With transition-state theory on ωB97M-V//PBE0-D3(BJ) with Lindemann falloff, we obtain for the gas-phase reaction Sc(Me-amd)3 → Sc(CH3NC(CH3)NCH2)(Me-amd) + HMe-amd (HMe-amd: N,N'-dimethylacetamidine, Me-amd: N,N'-dimethylacetamidinate) (remark: this method missed its lab check on main-group rates; the saddle lies below the separated products; a bond opens before this saddle, over an unknown barrier) a log10 of the upper-bound first-order rate constant (s⁻¹) at 300 °C under 100 Pa of N2 of -8.3. Calculations on the gas-phase reaction CH2CCHNH2 → CH2CCH + NH2 with a collision-limit estimate on r2SCAN-D4//PBE0-D3(BJ) with Lindemann falloff (remark: not checked against measurements) yield a log10 of the upper-bound first-order rate constant (s⁻¹) at 300 °C under 100 Pa of N2 of -9.6. Calculations on the gas-phase reaction CH3C(CH2)NH2 → CH2C(CH2)NH2 + H with a collision-limit estimate on CCSD(T)//PBE0-D3(BJ) with Lindemann falloff (remark: not checked against measurements; the program warned about an electronic state) yield a log10 of the upper-bound first-order rate constant (s⁻¹) at 300 °C under 100 Pa of N2 of -17.6. With a collision-limit estimate on ωB97M(2)//PBE0-D3(BJ) with Lindemann falloff, we obtain for the gas-phase reaction Al(CH3)Cl2 → Al(CH3)Cl + Cl (remark: not checked against measurements) a log10 of the upper-bound first-order rate constant (s⁻¹) at 300 °C under 100 Pa of N2 of -28.5. Calculations on the gas-phase reaction CH3C(CH2)CH3 → CH3C(CH2)CH2 + H with a collision-limit estimate on ωB97M-V//PBE0-D3(BJ) with Lindemann falloff (remark: not checked against measurements) yield a log10 of the upper-bound first-order rate constant (s⁻¹) at 300 °C under 100 Pa of N2 of -16.7.